Computed values

orthorhombic TiRu₃O₈ in Immm by DFT-r2SCAN => incompressibility 255 GPa
MgFe2Rh4Al in P4/mmm by DFT-r2SCAN => incompressibility 195 GPa
trigonal Rh₂In₃ in P3̄m1 by DFT-r2SCAN => incompressibility 129 GPa
orthorhombic MgNiSi in Pnma by DFT-r2SCAN => incompressibility 118 GPa